Simulation summary

| Crystal | Space group | Case | Functional | Remark | Formation energy E_f [eV] |
|---|---|---|---|---|---|
| Au₂InSn₃ | P6̄m2 | neutral Au-site vacancy (V_Au) (next to 2 Au and 6 Sn), 36-atom cell, chemical potentials of the pure elements | WC | doubtful: it includes the strain energy of another functional's geometry | 0.64 |
| Mg4Ag2Cu | R-3m | neutral Ag vacancy, 28-atom cell, from the pure elements | AM05 | doubtful: it includes the strain energy of another functional's geometry | 0.84 |